{"formula": "the reaction CH2N* → HCN* + H* on Mo(110)", "xc": "harmonic transition-state theory on optB88-vdW//rev-vdW-DF2", "remark": "the same calculation in rev-vdW-DF2 missed its lab check on barriers", "log10 of the forward rate constant in s⁻¹ (200 °C)": 9.3, "log10 of the forward rate constant in s⁻¹ (300 °C)": 10.0, "log10 of the forward rate constant in s⁻¹ (400 °C)": 10.5, "log10 of the backward rate constant in s⁻¹ (300 °C, per site at unit coverages)": 3.5}
{"formula": "SiF2N(CH3)2_ad → SiFN(CH3)2_ad + F_ad on PtSi (011) (Si-terminated, axes b < a < c)", "xc": "harmonic transition-state theory on optB88-vdW//rev-vdW-DF2", "remark": "the same calculation in rev-vdW-DF2 missed its lab check on barriers", "log10 of the forward rate constant in s⁻¹ (200 °C)": 2.9, "log10 of the forward rate constant in s⁻¹ (300 °C)": 4.7, "log10 of the forward rate constant in s⁻¹ (400 °C)": 6.0, "log10 of the backward rate constant in s⁻¹ (300 °C, per site at unit coverages)": 4.3}